Calculated properties

crystal	symmetry	method	E_f [eV atom⁻¹]	observed
LiGa4PbAs3	P-43m, no. 215	r2SCAN	-0.21	-
BaAu2(AsO4)2	P-1, no. 2	r2SCAN	-1.31	-
CuNbO4	C2/m, no. 12	r2SCAN	-1.89	-
Ba2La2NiAs4	P21/c, no. 14	r2SCAN	-1.32	-
Ni2Sb2Te5	Cm, no. 8	r2SCAN+rVV10	-0.16	-
BaZnW2Te6	P1	r2SCAN	-0.51	-
Au3IrOF4	P1, no. 1	r2SCAN	-0.93	-
LuTaOs4Sn2	P4/mmm, no. 123	r2SCAN	-0.16	-
TiTcO4	P-421m, no. 113	r2SCAN	-2.49	-
Ce3HfO8	Pm-3m, no. 221	r2SCAN	-3.68	-
Ga2RuOS2	Pbcm, no. 57	r2SCAN+rVV10	-0.99	-
Sr3NiZn2Sb4	P-1	r2SCAN	-0.78	-
TiCrSi2	Immm	r2SCAN	-0.49	-
Cs2AgO(NO3)	Pca21, no. 29	r2SCAN	-0.94	-
ThSi	Pnma	r2SCAN	-0.72	formation enthalpy = -126 kJ/mol (298 K)
ScPtGe2As5	P4/nmm, no. 129	r2SCAN+rVV10	-0.36	-